DFT results

When recoil-free γ-ray resonance absorption by antimony-121 in Cr2Pd9Sb (space group P4/mmm) is calculated with r²SCAN, the chemical isomer shift of antimony with respect to InSb is 0.68 mm/s and the antimony nuclear quadrupole coupling e²Qq is 0.04 mm/s. We ran r²SCAN+rVV10 on recoil-free γ-ray resonance absorption by antimony-121 in LaZnSb (space group P3m1) and found that its chemical isomer shift of antimony with respect to InSb is 1.48 mm/s, its antimony nuclear quadrupole coupling e²Qq is 3.38 mm/s, its principal EFG component Vzz at the Sb site is -7.72 ×10²¹ V/m² and its η of the EFG at Sb is 0.00. We ran r²SCAN on the 121Sb Mössbauer spectrum of Ba2Pt4In3Sb (space group P-4m2) and found that its chemical isomer shift of antimony with respect to InSb is 0.84 mm/s, its antimony nuclear quadrupole coupling e²Qq is 4.68 mm/s, its principal EFG component Vzz at the Sb site is -10.7 ×10²¹ V/m² and its η of the EFG at Sb is 0.00. We ran r²SCAN+rVV10 on recoil-free γ-ray resonance absorption by antimony-121 in BaPd2BiSb (space group P21/m) and found that its chemical isomer shift of antimony with respect to InSb is 1.12 mm/s, its antimony nuclear quadrupole coupling e²Qq is -1.76 mm/s, its principal EFG component Vzz at the Sb site is 4.02 ×10²¹ V/m² and its η of the EFG at Sb is 0.54. When the 121Sb Mössbauer spectrum of SbAs2P (space group R3m) is calculated with r²SCAN+rVV10, the chemical isomer shift of antimony with respect to InSb is -2.92 mm/s, the antimony nuclear quadrupole coupling e²Qq is 5.12 mm/s, the principal EFG component Vzz at the Sb site is -11.7 ×10²¹ V/m² and the η of the EFG at Sb is 0.00. We ran r²SCAN+rVV10 on recoil-free γ-ray resonance absorption by antimony-121 in NaZnSbSe3 (space group P21/m) and found that its chemical isomer shift of antimony with respect to InSb is -6.79 mm/s, its antimony nuclear quadrupole coupling e²Qq is 7.61 mm/s, its principal EFG component Vzz at the Sb site is -17.4 ×10²¹ V/m² and its η of the EFG at Sb is 0.14. When recoil-free γ-ray resonance absorption by antimony-121 in AgIn2SbTe2 (space group Cmc21) is calculated with r²SCAN+rVV10, the chemical isomer shift of antimony with respect to InSb is -0.27 mm/s, the antimony nuclear quadrupole coupling e²Qq is 13.39 mm/s, the principal EFG component Vzz at the Sb site is -30.5 ×10²¹ V/m² and the η of the EFG at Sb is 0.29. We ran r²SCAN+rVV10 on recoil-free γ-ray resonance absorption by antimony-121 in CaCuSbTe3 (space group P21/m) and found that its chemical isomer shift of antimony with respect to InSb is -6.98 mm/s, its antimony nuclear quadrupole coupling e²Qq is 2.83 mm/s, its principal EFG component Vzz at the Sb site is -6.46 ×10²¹ V/m² and its η of the EFG at Sb is 0.64. When recoil-free γ-ray resonance absorption by antimony-121 in Pt6AgSb (space group Fm-3m) is calculated with r²SCAN, the chemical isomer shift of antimony with respect to InSb is 0.35 mm/s and the antimony nuclear quadrupole coupling e²Qq is 0.00 mm/s. When recoil-free γ-ray resonance absorption by antimony-121 in Ac2CuSbS5 (space group Cmc21) is calculated with r²SCAN, the chemical isomer shift of antimony with respect to InSb is -8.17 mm/s, the antimony nuclear quadrupole coupling e²Qq is 5.58 mm/s, the principal EFG component Vzz at the Sb site is -12.7 ×10²¹ V/m² and the η of the EFG at Sb is 0.28. We ran r²SCAN+rVV10 on recoil-free γ-ray resonance absorption by antimony-121 in Cs2RbGaSb2 (space group Ibam) and found that its chemical isomer shift of antimony with respect to InSb is 0.48 mm/s, its antimony nuclear quadrupole coupling e²Qq is 11.62 mm/s, its principal EFG component Vzz at the Sb site is -26.5 ×10²¹ V/m² and its η of the EFG at Sb is 0.34. We ran r²SCAN+rVV10 on recoil-free γ-ray resonance absorption by antimony-121 in SbSe6IF6 (space group P2/c) and found that its chemical isomer shift of antimony with respect to InSb is 9.87 mm/s, its antimony nuclear quadrupole coupling e²Qq is -0.61 mm/s, its principal EFG component Vzz at the Sb site is 1.40 ×10²¹ V/m² and its η of the EFG at Sb is 0.93. When the 121Sb Mössbauer spectrum of GaSbCl6 (space group P21/c) is calculated with r²SCAN+rVV10, the chemical isomer shift of antimony with respect to InSb is -6.29 mm/s, the antimony nuclear quadrupole coupling e²Qq is 13.94 mm/s, the principal EFG component Vzz at the Sb site is 31.8 ×10²¹ V/m² and the η of the EFG at Sb is 0.98. When recoil-free γ-ray resonance absorption by antimony-121 in CsInSb (space group C2/m) is calculated with r²SCAN+rVV10, the chemical isomer shift of antimony with respect to InSb is 0.04 mm/s, the antimony nuclear quadrupole coupling e²Qq is 5.63 mm/s, the principal EFG component Vzz at the Sb site is -12.8 ×10²¹ V/m² and the η of the EFG at Sb is 0.02. When recoil-free γ-ray resonance absorption by antimony-121 in In14SnSb (space group Amm2) is calculated with r²SCAN, the chemical isomer shift of antimony with respect to InSb is -1.86 mm/s, the antimony nuclear quadrupole coupling e²Qq is 3.18 mm/s, the principal EFG component Vzz at the Sb site is -7.26 ×10²¹ V/m² and the η of the EFG at Sb is 0.68. We ran r²SCAN+rVV10 on recoil-free γ-ray resonance absorption by antimony-121 in Ac3SbN2 (space group Cmcm) and found that its chemical isomer shift of antimony with respect to InSb is 0.89 mm/s, its antimony nuclear quadrupole coupling e²Qq is -0.26 mm/s, its principal EFG component Vzz at the Sb site is 0.60 ×10²¹ V/m² and its η of the EFG at Sb is 0.07. When recoil-free γ-ray resonance absorption by antimony-121 in IrSbTe (space group P213) is calculated with r²SCAN, the chemical isomer shift of antimony with respect to InSb is 0.22 mm/s, the antimony nuclear quadrupole coupling e²Qq is -13.61 mm/s, the principal EFG component Vzz at the Sb site is 31.0 ×10²¹ V/m² and the η of the EFG at Sb is 0.00. We ran r²SCAN+rVV10 on the 121Sb Mössbauer spectrum of YSbTe (space group Pnma) and found that its chemical isomer shift of antimony with respect to InSb is -1.16 mm/s, its antimony nuclear quadrupole coupling e²Qq is 16.85 mm/s, its principal EFG component Vzz at the Sb site is -38.4 ×10²¹ V/m² and its η of the EFG at Sb is 0.16. We ran r²SCAN+rVV10 on recoil-free γ-ray resonance absorption by antimony-121 in Ba2Pd2Sb (space group C2/c) and found that its chemical isomer shift of antimony with respect to InSb is 1.28 mm/s, its antimony nuclear quadrupole coupling e²Qq is -6.06 mm/s, its principal EFG component Vzz at the Sb site is 13.8 ×10²¹ V/m² and its η of the EFG at Sb is 0.43. When recoil-free γ-ray resonance absorption by antimony-121 in KLi6SbO6 (space group R-3m) is calculated with r²SCAN, the chemical isomer shift of antimony with respect to InSb is 7.87 mm/s, the antimony nuclear quadrupole coupling e²Qq is -1.36 mm/s, the principal EFG component Vzz at the Sb site is 3.10 ×10²¹ V/m² and the η of the EFG at Sb is 0.00. When recoil-free γ-ray resonance absorption by antimony-121 in Sc10Sn3Sb3 (space group P-62m) is calculated with r²SCAN, the chemical isomer shift of antimony with respect to InSb is 1.62 mm/s, the antimony nuclear quadrupole coupling e²Qq is -4.24 mm/s, the principal EFG component Vzz at the Sb site is 9.67 ×10²¹ V/m² and the η of the EFG at Sb is 0.20. We ran r²SCAN on the 121Sb Mössbauer spectrum of Ba2CoSbO6 (space group I4/mmm) and found that its chemical isomer shift of antimony with respect to InSb is 7.58 mm/s, its antimony nuclear quadrupole coupling e²Qq is -5.48 mm/s, its principal EFG component Vzz at the Sb site is 12.5 ×10²¹ V/m² and its η of the EFG at Sb is 0.00. We ran r²SCAN+rVV10 on the 121Sb Mössbauer spectrum of K2LiLuSb2 (space group Ibam) and found that its chemical isomer shift of antimony with respect to InSb is 1.34 mm/s, its antimony nuclear quadrupole coupling e²Qq is -4.48 mm/s, its principal EFG component Vzz at the Sb site is 10.2 ×10²¹ V/m² and its η of the EFG at Sb is 0.11. When recoil-free γ-ray resonance absorption by antimony-121 in AuSbS2 (space group P-1) is calculated with r²SCAN+rVV10, the chemical isomer shift of antimony with respect to InSb is -4.73 mm/s, the antimony nuclear quadrupole coupling e²Qq is 9.41 mm/s, the principal EFG component Vzz at the Sb site is -21.5 ×10²¹ V/m² and the η of the EFG at Sb is 0.51. We ran r²SCAN on the 121Sb Mössbauer spectrum of Li2PuSbS4 (space group P2/m) and found that its chemical isomer shift of antimony with respect to InSb is -9.01 mm/s, its antimony nuclear quadrupole coupling e²Qq is -0.92 mm/s and its principal EFG component Vzz at the Sb site is 2.09 ×10²¹ V/m². We ran r²SCAN+rVV10 on recoil-free γ-ray resonance absorption by antimony-121 in Cs2RbSbBr6 (space group P21/c) and found that its chemical isomer shift of antimony with respect to InSb is -9.88 mm/s, its antimony nuclear quadrupole coupling e²Qq is 0.49 mm/s, its principal EFG component Vzz at the Sb site is -1.12 ×10²¹ V/m² and its η of the EFG at Sb is 0.82. We ran r²SCAN on recoil-free γ-ray resonance absorption by antimony-121 in AgSbF6 (space group P-31c) and found that its chemical isomer shift of antimony with respect to InSb is 9.68 mm/s, its antimony nuclear quadrupole coupling e²Qq is 0.44 mm/s, its principal EFG component Vzz at the Sb site is -1.01 ×10²¹ V/m² and its η of the EFG at Sb is 0.00. When recoil-free γ-ray resonance absorption by antimony-121 in Zr4GaC2Sb (space group P-6m2) is calculated with r²SCAN, the chemical isomer shift of antimony with respect to InSb is 0.02 mm/s, the antimony nuclear quadrupole coupling e²Qq is 10.70 mm/s, the principal EFG component Vzz at the Sb site is -24.4 ×10²¹ V/m² and the η of the EFG at Sb is 0.00. We ran r²SCAN on recoil-free γ-ray resonance absorption by antimony-121 in Ba2CeSbO6 (space group C2/m) and found that its chemical isomer shift of antimony with respect to InSb is 8.07 mm/s, its antimony nuclear quadrupole coupling e²Qq is 0.09 mm/s, its principal EFG component Vzz at the Sb site is 0.22 ×10²¹ V/m² and its η of the EFG at Sb is 0.98. When recoil-free γ-ray resonance absorption by antimony-121 in Sb(SH)S (space group Pnma) is calculated with r²SCAN+rVV10, the chemical isomer shift of antimony with respect to InSb is -6.38 mm/s, the antimony nuclear quadrupole coupling e²Qq is 10.40 mm/s, the principal EFG component Vzz at the Sb site is -23.7 ×10²¹ V/m² and the η of the EFG at Sb is 0.05. We ran r²SCAN on recoil-free γ-ray resonance absorption by antimony-121 in Mg2FeSbO6 (space group P21/m) and found that its chemical isomer shift of antimony with respect to InSb is 7.93 mm/s, its antimony nuclear quadrupole coupling e²Qq is -7.23 mm/s, its principal EFG component Vzz at the Sb site is 16.5 ×10²¹ V/m² and its η of the EFG at Sb is 0.25. When recoil-free γ-ray resonance absorption by antimony-121 in C10H16BrN2O2S4Sb (space group P-1) is calculated with r²SCAN+rVV10, the chemical isomer shift of antimony with respect to InSb is -5.71 mm/s, the antimony nuclear quadrupole coupling e²Qq is 8.24 mm/s, the principal EFG component Vzz at the Sb site is -18.8 ×10²¹ V/m² and the η of the EFG at Sb is 0.07.